At the transition-state theory on rev-vdW-DF2//r2SCAN+rVV10 level, the reaction [C3H5O]* + Ru(tmm)(CO)3 → [C3H5O]Ru(tmm)(CO)2* + CO (Ru(tmm)(CO)3 = tricarbonyl(trimethylenemethane)ruthenium) at a full inhibitor layer of acetone (bound by acetone → C3H5O* + ½ H2; 4.4 per nm²) on bare Ru(0001) (1.57 nm² cell, gas at 10 Pa) (remark: not checked against measurements; from a constrained structure, not a true saddle; the final products' energy is unknown; with estimated vibrations) shows a log10(r_net / s⁻¹) per site at 150 °C, competing reactions neglected of -22.0, a log10(r_net / s⁻¹) per site at 250 °C, competing reactions neglected of -18.0 and a log10(r_net / s⁻¹) per site at 350 °C, competing reactions neglected of -15.3.
According to r2SCAN+rVV10, MoCl5 adsorbed on a full inhibitor layer of CF3C2H4SH (bound by CF3C2H4SH → C3H4SF3* + ½ H2; 5.6 per nm²) on pristine (100) surface of TiN (1.78 nm² cell) (remark: not checked against measurements) has a non-dissociative adsorption energy (negative if bound) of -0.35 eV.
At the r2SCAN+rVV10 level, tetrakis(dimethylamido)hafnium adsorbed on a full inhibitor layer of (dimethylamino)trimethylsilane (bound by SiMe3(NMe2) + H* → SiC3H9* + C2H7N; 3.1 per nm²) on hydroxylated monoclinic HfO2(-111), with 2.3 terminal OH and 2.3 bridging OH per nm² (1.31 nm² cell) shows a shortest N–H distance between the molecule and an inhibitor (N in the molecule, H in the inhibitor) of 2.52 angstrom and a Δz of the precursor's Hf from the undisturbed layer's top heavy atom, positive above it of 3.0 angstrom.
According to r2SCAN+rVV10, the reaction C3H4F3S* → C3H4F3* + S* at a full inhibitor layer of CF3C2H4SH (bound by CF3C2H4SH → C3H4SF3* + ½ H2; 6.1 per nm²) on bare Cu(111) surface (1.48 nm² cell) (remark: this method missed its lab check on layers' densities and losses; the products may lie far above their lowest places) has a reaction energy with products adsorbed of 1.34 eV.
According to transition-state theory on r2SCAN+rVV10, the reaction SiH3(NiPr2) → SiH2(NiPr2)* + H* (SiH3(NiPr2) = (diisopropylamino)silane) at a full inhibitor layer of butanethiol (bound by BuSH → C4H9S* + ½ H2; 6.1 per nm²), less one molecule per cell, on bare W(110) (1.48 nm² cell, gas at 10 Pa) (remark: not checked against measurements; assumes that the H is carried off; from a constrained structure, not a true saddle; the reference layer relaxed to a lower form; the top may be a constrained point on the way into the layer; with estimated vibrations) has a log10(r_net / s⁻¹) per site at 150 °C, competing reactions neglected of -10.6, a log10(r_net / s⁻¹) per site at 250 °C, competing reactions neglected of -8.9 and a log10(r_net / s⁻¹) per site at 350 °C, competing reactions neglected of -7.7.
At the ωB97M-V//r2SCAN+rVV10 level, the reaction O-H* + Mo(MeCp)(CO)2(NO) → O-Mo(CO)2(NO)* + MeCpH (Mo(MeCp)(CO)2(NO) = dicarbonyl(methylcyclopentadienyl)(nitrosyl)molybdenum) at a full inhibitor layer of (dimethylamino)trimethylsilane (bound by SiMe3(NMe2) + H* → SiC3H9* + C2H7N; 2.8 per nm²), less one molecule per cell, on non-crystalline SiO2 with 4.1 surface OH groups per square nanometer (1.45 nm² cell) (remark: not checked against measurements; includes a rearrangement of the surface; one patch of a glass that a learned potential made; the slab has a lower form) shows an adsorbed-product state energy with respect to the isolated reactants of 0.04 eV.